La₃YN₄ (Pm3̄m)
functional: rSCAN
remark: doubtful: it includes the strain energy of another functional's geometry
energy of mixing from LaN and YN in the Fm-3m structure: 67.76 meV/atom